DFT results

Calculations on Ta₂HfSi₂C₅ (space group P3m1, #156) with DFT-PBEsol yield a formation energy of -0.01 eV per atom.
Calculations on Ti₄Fe (space group I4/m, #87) (at 6 GPa) with DFT-PBEsol yield a volume of 14.2 Å³ per atom.
With DFT-r2SCAN, we obtain for CsBrF2 (space group P63/mmc) a volume of 31.1 Å³ per atom.
Calculations on Ge3Si (space group Pmma) with r²SCAN+SOC yield a formation energy of 0.01 eV per atom.
With PET-OMAD-S (machine-learned potential), we obtain for BaCu₂InS₄ (space group I4̄2m, #121) a bulk modulus of 60 GPa.
Calculations on Ba2CaTaS6 (space group C2/m) with OFR2 yield a formation energy of -1.70 eV per atom.
With DFT-PBEsol, we obtain for Ga₅N₂As₃ (space group Imm2, #44) a formation energy of -0.22 eV per atom.
With DFT-PBEsol, we obtain for SbAsN₂O₂ (space group P1, #1) a volume of 17.4 Å³ per atom.
Calculations on BaSrSn₂N₄ (space group I4̄, #82) (+1% uniaxial strain along [110]) with DFT-r2SCAN yield a static dielectric constant of 16.2.
With M11, we obtain for TiSn3S5Se3 (space group P3m1) a computed smallest direct gap of 5.473 eV.
Calculations on NbW₄Mo (space group C2/m, #12) with DFT-PBEsol yield an elastic Debye temperature of 380.5 K.
Calculations on NaAgZnS₂ (space group P3m1, #156) with DFT-HSE06 yield a mean electron effective mass of 0.19 electron masses.